With MACE-MPA-0 (machine-learned potential), we obtain for V2Pd3 (I4/mmm) an average volume per atom of 14.6 Å³/atom.
Calculations on Mn3Co4Al (Cmmm) (+0.75% biaxial strain parallel to (001)) with GGA-PBEsol yield a net magnetic moment μ of 1.50 μB/atom.